Calculated properties

HfZrTi2O8 (space group Cm)
functional: GGA-PBEsol
average distance from Zr to its 6 nearest neighbors: 2.068 angstrom
average distance from Hf to its 6 nearest neighbors: 2.048 angstrom

monoclinic ordered Zr0.5Ti0.5O2 (space group P2/c, no. 13)
functional: GGA-PBE
average distance from Zr to its 6 nearest neighbors: 2.095 angstrom

monoclinic Hf4Zr2C3N3 (space group C2/m, no. 12)
functional: LDA
average distance from Zr to its 6 nearest neighbors: 2.272 angstrom
average distance from Hf to its 6 nearest neighbors: 2.274 angstrom

Ba3ZrTiSnO9 (space group Amm2)
functional: GGA-PBE
average distance from Zr to its 6 nearest neighbors: 2.102 angstrom